Computed values

A (010)-cut slab of BaSnS<sub>2</sub> (about 12 Å thick, with Pb for the outermost Ba) was studied in DFT (PBEsol), where its conduction band minimum below the vacuum level equals 3.25 eV.

A neutral P monovacancy in Na<sub>2</sub>Re<sub>2</sub>AsP (P4mm, no. 99) (under +3% of biaxial strain in the (001) plane, 24-atom cell, from the pure elements) was studied in DFT (PBE), where its formation energy E<sub>f</sub> equals 3.60 eV.

WS<sub>2</sub> (tungsten disulfide) (P6<sub>3</sub>/mmc, no. 194) was studied in DFT (LDA) (remark: doubtful: it includes the strain energy of another functional's geometry), where its ΔH<sub>f</sub> equals -1.04 eV per atom. Measurements on it find a formation enthalpy of -62 kcal/mol (298 K).

Within DFT (r2SCAN), NbTiN2 (P4/mmm) is found to have an electronic density of states near the Fermi level (within about 0.4 eV) of 0.447 states/eV per atom.